DFT results

Fe3AsO7 (R3m), spins ferromagnetic by DFT (PBE) -> maximum local spin moment 4.030 μB
Fe3CoTe4 (P-4m2, tetragonal), +1.5% (001) biaxial strain by rev-vdW-DF2 -> magnetic moment per atom 0.57 μB/atom
ordered Ga0.5Al0.5P (P-4m2, tetragonal) by rVV10 -> atomic volume 21.0 Å^3/atom
SnZnO2 (P21/m, monoclinic) by r2SCAN+rVV10 -> atomic volume 14.7 Å^3/atom